Relaxed structures from a DFT study of a Ga vacancy near the interface of SiO2 on the polar faces of Al0.25Ga0.75N

They can include metastable forms and reference structures, such as a clean host or a free molecule. Learned potentials proposed many of the starting structures, and made any amorphous part.

A periodic cell (Al20Ga58H6N75O73Si33, net moment 1 μB), relaxed in r2SCAN:
265
Lattice="11.4786 0 0 -0.4415 11.4701 0 0.8757 -0.6175 24.9292" pbc="T T T"
N 2.21 8.816 0.432
N 8.407 7.157 0.471
N 4.517 11.022 0.585
N 9.295 4.126 0.674
N 6.14 4.857 0.736
N 3.193 5.683 0.7
N 0.062 6.418 0.676
N 5.332 7.881 0.675
N 0.923 3.358 0.84
N 10.654 9.528 0.828
N 7.673 10.276 0.813
N 1.77 0.376 0.854
N 10.264 1.103 0.933
N 7.112 1.863 0.869
N 4.016 2.659 0.96
Ga 7.924 5.38 1.236
Ga 1.818 6.999 1.249
Ga 10.193 7.677 1.221
Ga 3.994 9.253 1.208
Ga 6.685 0.04 1.346
Ga 3.63 0.807 1.314
Ga 11.048 4.669 1.321
Ga 7.116 8.472 1.297
Al 0.948 10.027 1.272
Ga 8.897 2.361 1.397
Ga 2.67 3.943 1.422
Al 4.91 6.13 1.37
Al 9.373 10.814 1.415
Al 0.487 1.619 1.457
Ga 5.794 3.132 1.494
N 7.892 5.4 3.23
N 1.838 6.959 3.243
N 10.144 7.668 3.198
N 7.021 8.437 3.247
N 3.97 9.175 3.209
N 0.969 9.934 3.193
N 6.635 0.038 3.295
N 3.591 0.804 3.291
N 0.503 1.598 3.321
N 8.834 2.359 3.342
N 11.036 4.64 3.272
N 4.865 6.165 3.272
N 9.307 10.74 3.291
N 5.765 3.159 3.409
N 2.668 3.948 3.357
Ga 1.814 0.273 3.888
Ga 10.191 1.073 3.898
Ga 9.254 4.166 3.909
Al 6.172 4.925 3.922
Al 3.118 5.693 3.913
Ga 0.029 6.426 3.87
Ga 8.378 7.171 3.868
Al 5.277 7.934 3.855
Al 2.243 8.703 3.874
Ga 10.647 9.448 3.85
Ga 7.519 10.227 3.906
Ga 4.433 10.964 3.922
Ga 7.063 1.826 3.954
Ga 3.976 2.606 3.954
Ga 0.895 3.391 3.955
N 1.776 0.267 5.838
N 10.163 1.048 5.826
N 6.141 4.911 5.825
N 3.054 5.68 5.818
N 0.017 6.373 5.849
N 8.354 7.178 5.818
N 5.231 7.959 5.764
N 2.238 8.659 5.797
N 10.611 9.438 5.801
N 7.018 1.786 5.891
N 3.942 2.591 5.9
N 0.832 3.387 5.895
N 9.271 4.158 5.862
N 7.445 10.256 5.869
N 4.43 10.939 5.896
Ga 8.823 2.325 6.404
Al 1.754 6.908 6.435
Ga 10.131 7.66 6.437
Ga 6.994 8.429 6.444
Ga 9.27 10.723 6.41
Al 6.584 0.047 6.484
Ga 3.538 0.778 6.502
Ga 0.446 1.559 6.464
Ga 5.721 3.12 6.504
Ga 2.613 3.894 6.513
Al 11.005 4.624 6.47
Ga 7.897 5.404 6.495
Ga 4.812 6.186 6.515
Al 3.957 9.18 6.471
Ga 0.901 9.939 6.454
N 8.825 2.289 8.308
N 1.717 6.855 8.326
N 9.24 10.704 8.339
N 6.564 0.098 8.401
N 0.453 1.5 8.407
N 10.954 4.56 8.376
N 10.066 7.654 8.383
N 6.92 8.382 8.398
N 3.962 9.126 8.379
N 0.881 9.967 8.422
N 3.488 0.812 8.453
N 5.676 3.143 8.479
N 2.616 3.83 8.475
N 7.806 5.373 8.459
N 4.812 6.172 8.506
Ga 7.416 10.217 8.855
Al 1.752 0.265 8.981
Ga 10.125 1.028 8.986
Ga 7.1 1.885 9.045
Al 3.935 2.58 9.013
Ga 9.162 4.05 8.969
Ga 11.411 6.367 8.975
Ga 2.177 8.603 9.03
Ga 10.553 9.429 8.986
Ga 0.82 3.297 9.077
Al 6.061 4.896 9.104
Ga 3.023 5.625 9.15
Ga 8.299 7.173 9.07
Ga 4.384 10.927 9.101
Al 5.22 7.927 9.154
N 7.6 9.898 10.684
N 1.715 0.26 10.893
N 10.121 0.955 10.895
N 3.956 2.556 10.9
N 7.581 2.556 10.92
N 8.671 3.74 10.875
N 11.327 6.278 10.858
N 2.051 8.456 10.992
N 10.559 9.397 10.962
N 4.195 10.789 10.976
N 0.719 3.188 11.062
N 5.974 4.932 11.076
N 2.936 5.601 11.127
N 8.279 7.111 11.07
N 5.148 7.969 11.132
Ga 3.558 0.744 11.306
Ga 0.871 9.909 11.335
Ga 7.798 5.331 11.44
Ga 9.18 10.652 11.357
Al 11.818 1.369 11.592
Ga 5.737 3.069 11.587
Ga 10.924 4.513 11.583
Ga 2.564 3.763 11.749
Al 1.503 6.709 11.706
Ga 10.087 7.58 11.722
Al 3.724 9.17 11.691
Ga 4.691 6.19 11.845
Ga 6.956 8.458 11.759
Al 8.773 1.675 12.037
O 8.157 0.063 12.599
O 10.055 5.161 13.05
O 5.7 2.079 13.113
O 11.764 0.68 13.192
H 10.28 7.904 13.199
H 2.523 3.502 13.259
O 1.013 6.143 13.32
O 2.967 9.316 13.276
O 7.7 9.072 13.352
O 9.616 2.122 13.482
O 5.026 6.267 13.66
Si 7.814 10.573 13.955
Si 10.558 1.019 14.227
Si 11.188 5.644 14.156
O 9.271 11.091 14.54
Si 5.73 2.607 14.628
O 6.99 3.65 14.694
O 4.344 3.351 14.939
Si 3.243 9.414 14.859
O 11.354 4.334 15.083
O 6.707 10.744 15.102
O 4.072 10.792 15.053
Si 4.482 6.576 15.155
O 10.651 6.799 15.161
O 4.096 8.13 15.308
O 3.183 5.603 15.447
O 11.204 1.664 15.557
O 5.917 1.443 15.732
O 8.325 5.698 15.698
Si 5.823 -0.166 15.836
O 1.936 9.441 15.811
O 1.903 3.136 15.895
Si 3.24 4.033 15.88
Si 11.775 3.105 16.031
Si 7.732 4.204 16.014
Si 9.432 6.788 16.212
O 5.556 6.407 16.386
O 8.921 8.328 16.416
O 8.858 3.172 16.534
O 11.089 9.836 16.77
O 6.637 4.259 17.217
Si 1.13 9.446 17.204
Si 9.61 9.484 17.332
O 3.724 3.992 17.4
O 5.227 10.797 17.358
O 11.204 3.259 17.558
O 8.627 10.758 17.576
Si 6.105 5.704 17.743
O 9.936 6.284 17.671
Si 9.634 3.051 17.968
O 1.178 8.014 18.008
O 1.738 10.591 18.207
O 7.424 6.35 18.461
O 9.333 1.639 18.689
Si 3.594 4.757 18.799
O 9.923 8.941 18.835
Si 5.63 -0.265 18.929
Si 8.704 0.166 18.919
O 4.966 5.631 18.894
O 2.292 5.718 18.911
Si 8.922 5.833 18.86
O 9.093 4.219 18.965
O 4.676 1.039 19.127
O 7.135 0.23 19.24
Si 1.671 7.164 19.316
Si 1.897 -0.284 19.698
O 2.223 1.294 19.845
O 3.563 3.545 19.847
O 4.702 9.899 19.801
O 2.875 8 19.986
Si 3.702 1.954 20.062
Si 10.139 9.873 20.149
O 11.408 10.859 20.068
O 8.892 10.892 20.228
O 9.31 6.49 20.267
O 0.449 6.889 20.387
Si 3.5 9.289 20.737
O 2.384 10.461 20.808
Si 10.498 7.164 21.119
O 10.315 8.765 21.303
O 4.325 1.918 21.544
O 5.729 -0.269 22.107
O 3.696 8.766 22.287
Si 5.191 1.141 22.63
O 10.226 6.511 22.63
O 5.291 4.165 23.218
O 1.581 7.278 23.172
O 6.152 8.609 23.171
O 11.429 4.223 23.288
O 2.687 4.678 23.311
O 6.385 1.907 23.423
O 10.102 1.89 23.37
O 8.716 4.098 23.351
O 7.387 6.25 23.365
O 1.462 0.865 23.491
O 4.635 6.582 23.509
O 8.73 8.327 23.476
Si 2.671 8.388 23.518
Ga 5.938 10.338 23.543
O 8.122 -0.575 23.554
Ga 1.123 5.556 23.649
Si 8.951 6.748 23.641
O 1.907 9.84 23.637
O 10.261 10.345 23.625
O 4.046 0.623 23.738
Ga 6.956 3.696 23.724
Si 10.132 3.436 23.783
Si 4.135 5.051 23.823
Si 6.111 7.195 23.822
Ga 11.196 0.585 23.882
Si 2.625 -0.082 24.019
Si 8.784 9.839 23.972
H 1.828 2.725 24.744
H 11.478 9.005 24.736
H 7.94 1.219 24.772
H 4.981 2.087 24.877

A periodic cell (Al20Ga58H6N75O73Si33, charge -1), relaxed in r2SCAN:
265
Lattice="11.4786 0 0 -0.4415 11.4701 0 0.8757 -0.6175 24.9292" pbc="T T T"
N 2.201 8.805 0.42
N 8.401 7.143 0.459
N 4.509 11.006 0.573
N 9.288 4.114 0.657
N 6.134 4.843 0.723
N 3.187 5.671 0.686
N 0.055 6.405 0.662
N 5.325 7.866 0.661
N 1.757 0.361 0.841
N 0.914 3.345 0.827
N 10.645 9.513 0.816
N 7.666 10.262 0.802
N 10.256 1.092 0.918
N 7.104 1.85 0.855
N 4.007 2.647 0.947
Ga 7.918 5.365 1.232
Ga 1.81 6.984 1.243
Ga 10.185 7.663 1.216
Ga 3.986 9.236 1.2
Ga 6.677 0.027 1.337
Ga 3.619 0.793 1.302
Ga 11.039 4.657 1.314
Ga 7.109 8.456 1.29
Al 0.938 10.013 1.267
Al 0.478 1.606 1.45
Ga 8.889 2.349 1.389
Ga 2.661 3.931 1.413
Al 4.904 6.115 1.362
Al 9.367 10.801 1.405
Ga 5.786 3.118 1.486
N 7.884 5.381 3.218
N 1.83 6.942 3.23
N 10.135 7.651 3.187
N 7.014 8.414 3.232
N 3.96 9.154 3.193
N 0.96 9.917 3.18
N 6.625 0.02 3.279
N 3.579 0.788 3.271
N 0.492 1.584 3.309
N 8.825 2.345 3.326
N 2.659 3.935 3.342
N 11.025 4.626 3.259
N 4.858 6.146 3.26
N 9.301 10.727 3.275
N 5.755 3.144 3.396
Al 5.268 7.914 3.849
Ga 10.637 9.431 3.846
Ga 1.802 0.257 3.881
Ga 10.179 1.061 3.896
Ga 7.055 1.81 3.947
Ga 3.965 2.59 3.944
Ga 0.885 3.378 3.948
Ga 9.246 4.149 3.912
Al 6.166 4.908 3.921
Al 3.111 5.677 3.91
Ga 0.019 6.411 3.871
Ga 8.371 7.149 3.87
Al 2.233 8.685 3.869
Ga 7.513 10.206 3.889
Ga 4.418 10.946 3.906
N 1.76 0.249 5.824
N 10.147 1.038 5.817
N 6.139 4.89 5.819
N 3.048 5.664 5.81
N 0.011 6.36 5.838
N 8.349 7.148 5.813
N 5.22 7.934 5.751
N 2.225 8.64 5.786
N 10.6 9.418 5.788
N 7.439 10.224 5.836
N 7.006 1.761 5.873
N 3.924 2.571 5.88
N 0.823 3.375 5.877
N 9.265 4.139 5.855
N 4.409 10.913 5.865
Al 6.571 0.008 6.445
Ga 8.803 2.313 6.42
Al 1.746 6.891 6.439
Ga 10.123 7.642 6.448
Ga 6.987 8.402 6.438
Ga 9.256 10.706 6.397
Ga 3.524 0.758 6.489
Ga 0.434 1.55 6.458
Ga 5.704 3.096 6.498
Ga 2.601 3.878 6.51
Al 11 4.611 6.476
Ga 7.894 5.375 6.519
Ga 4.81 6.161 6.523
Al 3.946 9.155 6.463
Ga 0.886 9.921 6.453
N 6.537 0.024 8.329
N 8.782 2.284 8.321
N 1.714 6.844 8.325
N 9.225 10.694 8.311
N 3.471 0.789 8.435
N 0.443 1.499 8.389
N 5.642 3.11 8.449
N 10.96 4.558 8.361
N 10.058 7.64 8.386
N 6.911 8.34 8.374
N 3.954 9.094 8.367
N 0.864 9.953 8.413
N 2.605 3.821 8.46
N 7.809 5.336 8.481
N 4.818 6.138 8.511
Ga 7.408 10.176 8.861
Al 1.728 0.254 8.967
Ga 10.105 1.022 8.957
Ga 7.032 1.791 9.02
Al 3.908 2.564 9.004
Ga 9.185 4.028 9.03
Ga 11.409 6.357 9.006
Ga 2.166 8.593 9.03
Ga 10.522 9.424 8.997
Ga 0.811 3.299 9.094
Al 6.065 4.841 9.112
Ga 8.29 7.156 9.089
Ga 4.376 10.902 9.07
Ga 3.02 5.611 9.155
Al 5.22 7.898 9.154
N 7.564 9.922 10.669
N 10.113 0.994 10.845
N 1.685 0.253 10.878
N 7.203 2.07 10.881
N 3.881 2.541 10.892
N 11.365 6.318 10.889
N 4.155 10.776 10.944
N 9.081 3.929 10.963
N 2.054 8.482 10.99
N 10.517 9.43 10.963
N 0.732 3.216 11.066
N 6.029 4.837 11.086
N 2.957 5.604 11.125
N 8.271 7.104 11.079
N 5.159 7.945 11.133
Ga 3.515 0.732 11.288
Ga 0.832 9.908 11.319
Ga 9.104 10.708 11.349
Ga 7.859 5.274 11.414
Al 11.797 1.403 11.564
Ga 5.665 2.938 11.581
Ga 10.838 4.528 11.578
Al 1.533 6.736 11.72
Ga 10.087 7.593 11.731
Ga 6.981 8.5 11.746
Al 3.732 9.151 11.688
Ga 2.527 3.768 11.752
Ga 4.731 6.147 11.841
Al 8.75 1.832 11.896
O 8.238 0.131 12.611
O 11.727 0.731 13.17
O 5.584 2.075 13.186
O 10.211 5.232 13.155
H 10.25 7.955 13.204
H 2.546 3.569 13.275
O 3.01 9.333 13.282
O 9.585 2.204 13.399
O 1.127 6.329 13.393
O 7.713 9.134 13.356
O 4.986 6.252 13.673
Si 7.834 10.642 13.953
Si 10.513 1.116 14.18
Si 11.32 5.767 14.212
O 9.7 -0.278 14.597
Si 5.72 2.635 14.67
O 7.014 3.644 14.698
Si 3.256 9.423 14.866
O 4.383 3.444 15.004
O 4.064 10.808 15.094
O 6.7 10.803 15.086
O 11.518 4.509 15.216
Si 4.463 6.579 15.167
O 10.702 6.91 15.203
O 4.102 8.14 15.328
O 11.171 1.797 15.49
O 3.157 5.631 15.518
O 8.358 5.726 15.691
Si 5.827 -0.135 15.847
O 5.891 1.479 15.791
O 1.935 9.446 15.808
O 1.944 3.096 15.934
Si 3.239 4.056 15.928
Si 11.812 3.17 16.046
Si 7.76 4.231 16.001
Si 9.457 6.826 16.21
O 5.553 6.413 16.39
O 8.91 8.355 16.438
O 8.891 3.212 16.537
O 11.093 9.858 16.784
O 6.666 4.282 17.211
Si 1.134 9.455 17.2
Si 9.61 9.511 17.339
O 3.718 3.996 17.45
O 5.261 10.81 17.372
O 11.232 3.264 17.582
O 8.631 10.785 17.595
Si 6.117 5.717 17.741
O 9.946 6.314 17.676
Si 9.657 3.077 17.971
O 1.183 8.022 18.009
O 1.749 10.594 18.211
O 7.43 6.371 18.463
O 9.336 1.67 18.698
Si 3.612 4.776 18.836
O 9.927 8.967 18.845
Si 5.647 -0.247 18.936
Si 8.714 0.196 18.934
O 4.988 5.643 18.909
Si 8.93 5.856 18.856
O 9.112 4.244 18.971
O 2.311 5.738 18.95
O 4.69 1.057 19.134
O 7.147 0.251 19.271
Si 1.675 7.184 19.323
Si 1.911 -0.267 19.694
O 2.231 1.315 19.828
O 4.714 9.913 19.804
O 3.587 3.567 19.892
O 2.869 8.034 19.992
Si 3.71 1.969 20.066
O 11.427 10.872 20.08
Si 10.15 9.895 20.157
O 8.913 10.925 20.243
O 9.307 6.515 20.268
O 0.448 6.906 20.389
Si 3.51 9.315 20.743
O 2.405 10.497 20.814
Si 10.498 7.181 21.119
O 10.321 8.782 21.31
O 4.313 1.904 21.555
O 5.728 -0.282 22.103
O 3.697 8.777 22.29
Si 5.185 1.124 22.631
O 10.229 6.514 22.626
O 5.287 4.154 23.206
O 1.585 7.264 23.155
O 6.151 8.593 23.155
O 10.101 1.881 23.349
O 8.709 4.082 23.332
O 11.421 4.216 23.271
O 2.682 4.665 23.298
O 6.378 1.894 23.419
O 7.385 6.238 23.353
O 1.457 0.853 23.474
O 4.631 6.57 23.492
O 8.723 8.318 23.465
Si 2.666 8.38 23.512
Ga 5.931 10.319 23.54
O 7.673 10.882 23.543
Ga 1.118 5.545 23.639
Si 8.948 6.739 23.633
O 1.886 9.825 23.625
O 10.252 10.337 23.616
O 4.041 0.597 23.733
Ga 6.951 3.684 23.717
Si 10.126 3.425 23.769
Si 4.129 5.04 23.811
Si 6.107 7.181 23.81
Ga 11.191 0.576 23.872
Si 2.614 -0.099 24.01
Si 8.777 9.829 23.964
H 1.819 2.71 24.731
H 11.472 8.989 24.723
H 7.93 1.206 24.759
H 4.975 2.078 24.864

A periodic cell (Al20Ga58H6N75O73Si33, charge +4, net moment 1 μB), relaxed in r2SCAN:
265
Lattice="11.4786 0 0 -0.4415 11.4701 0 0.8757 -0.6175 24.9292" pbc="T T T"
N 2.285 8.817 0.396
N 8.482 7.165 0.525
N 4.587 11.049 0.587
N 9.388 4.146 0.709
N 3.288 5.687 0.723
N 0.15 6.423 0.678
N 5.394 7.911 0.683
N 1.833 0.382 0.821
N 1.005 3.365 0.84
N 6.253 4.936 0.793
N 10.721 9.532 0.842
N 10.322 1.11 0.94
N 7.189 1.898 0.87
N 4.106 2.675 0.898
N 7.733 10.298 0.861
Ga 1.899 7.014 1.241
Ga 10.288 7.684 1.235
Ga 4.051 9.279 1.195
Al 1.023 10.031 1.248
Ga 3.688 0.83 1.272
Ga 11.148 4.683 1.339
Ga 8.053 5.406 1.316
Ga 7.19 8.492 1.321
Ga 6.756 0.076 1.355
Al 0.554 1.627 1.435
Ga 8.981 2.379 1.418
Ga 2.751 3.943 1.415
Al 4.983 6.179 1.412
Al 9.449 10.825 1.424
Ga 5.875 3.172 1.46
N 3.671 0.835 3.249
N 1.933 6.982 3.245
N 10.243 7.685 3.222
N 4.062 9.194 3.204
N 1.064 9.954 3.181
N 6.734 0.072 3.337
N 0.588 1.618 3.309
N 11.136 4.665 3.291
N 8.008 5.426 3.281
N 4.963 6.2 3.3
N 7.12 8.452 3.282
N 9.406 10.759 3.312
N 8.93 2.384 3.379
N 5.865 3.192 3.403
N 2.763 3.972 3.35
Ga 10.752 9.465 3.845
Ga 1.901 0.297 3.86
Ga 10.293 1.091 3.899
Ga 4.063 2.626 3.909
Ga 0.988 3.405 3.944
Ga 9.368 4.19 3.934
Al 6.282 4.965 3.92
Al 3.212 5.72 3.907
Ga 0.132 6.449 3.882
Ga 8.49 7.195 3.907
Al 5.373 7.968 3.865
Al 2.335 8.726 3.865
Ga 7.631 10.24 3.896
Ga 4.499 10.991 3.87
Ga 7.164 1.869 3.964
N 1.879 0.303 5.818
N 10.279 1.067 5.849
N 6.281 4.973 5.829
N 3.175 5.722 5.823
N 5.352 7.995 5.791
N 2.342 8.691 5.799
N 10.726 9.462 5.809
N 4.502 10.962 5.84
N 4.031 2.619 5.859
N 0.93 3.412 5.888
N 9.396 4.187 5.894
N 0.129 6.409 5.876
N 8.478 7.19 5.881
N 7.583 10.255 5.91
N 7.131 1.825 5.989
Al 6.654 0.01 6.35
Ga 9.01 2.378 6.424
Ga 5.765 3.221 6.409
Al 1.866 6.948 6.434
Ga 7.114 8.421 6.443
Al 4.057 9.216 6.442
Ga 1.009 9.985 6.44
Ga 9.428 10.746 6.41
Ga 3.633 0.809 6.468
Ga 0.568 1.588 6.47
Ga 2.707 3.93 6.459
Al 11.129 4.661 6.49
Ga 4.937 6.22 6.509
Ga 10.26 7.701 6.475
Ga 8.04 5.411 6.559
N 6.652 0.024 8.283
N 1.852 6.915 8.345
N 3.613 0.857 8.429
N 0.551 1.533 8.415
Ga 7.11 1.867 8.383
N 8.938 2.316 8.396
N 5.775 3.211 8.42
N 2.741 3.885 8.408
N 11.088 4.6 8.395
N 10.204 7.719 8.438
N 4.098 9.175 8.355
N 0.989 10.04 8.401
N 9.386 10.712 8.417
N 5.002 6.207 8.53
N 7.074 8.436 8.521
N 7.99 5.378 8.552
Ga 7.584 10.247 8.573
Al 1.867 0.317 9.004
Al 4.033 2.64 8.951
Ga 3.195 5.655 9.046
Ga 11.526 6.401 8.963
Ga 2.294 8.721 8.955
Ga 10.256 1.031 9.057
Ga 0.964 3.332 9.054
Ga 9.349 4.068 9.145
Ga 8.471 7.183 9.14
Al 5.329 7.98 9.135
Ga 10.743 9.466 9.107
Ga 4.47 10.968 9.07
Al 6.256 4.913 9.157
N 6.506 1.434 10.712
N 3.955 2.687 10.82
N 1.882 0.356 10.893
N 7.56 1.664 10.942
N 11.529 6.413 10.891
N 2.249 8.632 10.883
N 10.268 0.933 10.967
N 0.912 3.25 11
N 4.371 10.907 10.974
N 9.347 3.934 11.107
N 6.25 4.915 11.145
N 3.136 5.702 11.056
N 8.442 7.236 11.13
N 10.811 9.447 11.097
Al 1.77 6.914 11.226
N 5.292 8.09 11.173
Ga 3.689 0.861 11.288
Ga 11.151 4.609 11.601
Al 0.532 1.473 11.694
Ga 2.596 3.873 11.683
Ga 7.093 8.451 11.676
Al 3.817 9.324 11.664
Ga 1.14 10.087 11.711
Ga 5.385 3.378 11.826
Ga 8.109 5.314 11.793
Ga 4.876 6.252 11.84
Ga 10.303 7.659 11.812
Ga 9.645 10.716 11.784
Al 9.331 2.217 12.022
O 7.777 10.155 12.322
O 8.162 1.337 13.11
O 10.782 2.168 13.097
O 2.616 9.675 13.109
O 0.748 0.224 13.164
O 5.346 2.187 13.152
H 2.818 3.786 13.191
O 11.462 5.206 13.285
H 10.355 7.86 13.333
O 8.784 5.343 13.457
O 5.144 6.163 13.643
Si 8.198 -0.173 13.65
O 9.867 -0.322 13.886
Si 11.061 0.872 14.095
Si 10.189 5.242 14.268
Si 5.36 2.579 14.736
O 3.776 8.036 14.743
Si 3.041 9.461 14.708
O 4.156 10.62 14.837
O 6.767 10.821 14.808
O 6.528 3.7 14.86
Si 4.359 6.549 15.029
O 3.864 3.036 15.109
O 10.212 3.875 15.14
O 3.081 5.547 15.182
O 10.285 6.497 15.307
O 11.213 1.435 15.574
Si 5.828 -0.264 15.692
O 5.773 1.335 15.667
O 1.287 3.551 15.65
Si 2.813 4.064 15.792
O 1.864 9.512 15.795
Si 11.277 3.043 16.018
O 7.938 5.646 16.026
Si 7.278 4.166 16.219
O 5.253 6.598 16.401
Si 9.123 6.711 16.406
O 8.712 8.292 16.486
O 10.917 9.746 16.626
O 8.275 3.026 16.775
Si 0.949 9.396 17.15
O 5.225 10.643 17.188
O 3.144 4.08 17.337
O 6.103 4.32 17.326
Si 9.473 9.459 17.339
O 10.778 3.139 17.556
O 8.518 10.764 17.565
Si 5.738 5.832 17.792
O 9.631 6.302 17.882
O 1.026 7.933 17.879
Si 9.233 3.007 18.098
O 1.46 10.516 18.212
O 7.069 6.357 18.598
Si 5.461 -0.356 18.757
Si 3.24 4.759 18.776
O 4.511 5.772 18.832
O 9.886 8.983 18.834
Si 8.505 0.11 18.939
O 4.471 0.939 18.859
O 9.083 1.607 18.859
O 1.914 5.636 19.042
Si 8.57 5.827 19.018
O 8.739 4.209 19.079
O 6.925 0.147 19.172
Si 1.411 7.153 19.276
Si 1.698 -0.315 19.7
O 2.056 1.26 19.724
O 3.47 3.476 19.716
O 4.508 9.85 19.669
Si 3.557 1.875 19.848
O 2.626 7.989 19.931
Si 9.97 9.884 20.187
O 8.666 10.82 20.238
O 11.231 10.884 20.192
O 11.648 6.987 20.322
O 9 6.48 20.424
Si 3.329 9.249 20.643
O 2.254 10.457 20.776
Si 10.273 7.188 21.129
O 4.212 1.75 21.32
O 10.043 8.776 21.346
O 5.853 -0.276 22.059
O 3.653 8.755 22.188
Si 5.065 1.055 22.44
O 10.235 6.539 22.66
O 1.649 7.221 23.145
O 6.275 1.929 23.155
O 6.094 8.605 23.154
O 5.402 3.994 23.336
O 11.553 4.183 23.301
O 2.789 4.584 23.345
O 10.096 1.905 23.431
O 8.895 4.235 23.37
O 7.41 6.193 23.418
O 1.458 0.854 23.486
O 4.759 6.458 23.461
Si 2.687 8.38 23.465
O 8.159 -0.584 23.589
O 4.037 0.559 23.625
Ga 1.234 5.517 23.646
O 8.645 8.283 23.589
O 1.893 9.806 23.633
Ga 5.979 10.341 23.552
Si 9.014 6.719 23.71
O 10.288 10.309 23.655
Si 10.245 3.448 23.821
Ga 7.142 4.194 23.775
Si 6.139 7.215 23.842
Ga 11.196 0.569 23.875
Si 4.222 4.972 23.863
Si 2.614 -0.111 23.987
Si 8.812 9.819 24.011
H 1.901 2.746 24.743
H 11.534 9.006 24.75
H 8.08 1.248 24.773
H 5.058 2.116 24.812
